formula	space group	system	theory	distance from N to its farthest first-shell neighbor [Å]	average strain perpendicular to the loading direction [%]
monoclinic ordered Ga0.75Al0.25N	Pm, monoclinic	+1.2% uniaxial strain parallel to [010]	GGA-PBEsol	1.963	-0.294